First-principles data

reaction Ru(Me-amd)2(CO)2* + O* → Ru(CH3NC(CH3)NCH2)(Me-amd)(CO)2* + OH* on Ru(0001) precovered with 5.0 O per nm², 1.59 nm² cell, Me-amd: N,N'-dimethylacetamidinate / rev-vdW-DF2 (remark: this method missed its lab check on clean surfaces' barriers; the clean surface was searched harder than the layer; the clean surface's cell may differ in width) / energy of the transition state less that on the clean surface, both relative to the gas: 1.52 eV